DFT results

Sn3Se2Te (P-3m1), arsenic atom occupying a tellurium lattice site (As_Te), 1/4 substitution | PBE | substitution energy: 0.6 eV
InGaAlP3 (P3m1), zinc atom occupying a gallium lattice site (Zn_Ga) (site 1 of 2), 1/6 substitution | PBE+D3(BJ) (remark: doubtful: it includes the strain energy of another functional's geometry) | substitution energy: 1.0 eV
trigonal Se (P3221), Sb substituting for Se, 1 in 27 | PBE+D2 (remark: doubtful: it includes the strain energy of another functional's geometry) | substitution energy: -0.1 eV
SnSi2Ge3 (P3m1), indium atom occupying a tin lattice site (In_Sn), 1/4 substitution | PBEsol (remark: doubtful) | substitution energy: 0.1 eV